Compound & Space group & Functional & Hill-averaged Poisson ratio & Speed of sound (longitudinal, polycrystalline) [km s⁻¹] & Transverse sound velocity v$_t$ of the polycrystalline aggregate [km s⁻¹] & Debye temperature from elastic wave velocities [K] & measured \\
\hline
fluorite-type SrCl$_2$ & - & PBEsol & 0.328 & 4.299 & 2.178 & 240.9 & Poisson's ratio = 0.328 (fluorite, 300 K, Hill average from single-crystal constants, resonance), longitudinal speed of sound = 4.284 km/s (fluorite, single crystal, 298 K, isotropic Hill average from single-crystal elastic constants, Brillouin scattering), transverse speed of sound = 2.173 km/s (fluorite, single crystal, 298 K, isotropic Hill average from single-crystal elastic constants, Brillouin scattering), Debye temperature = 224 K (fluorite, calorimetric, from low-temperature specific heat) \\
RhS2 & Pa-3 & PBEsol & 0.326 & 6.101 & 3.100 & 418.1 & - \\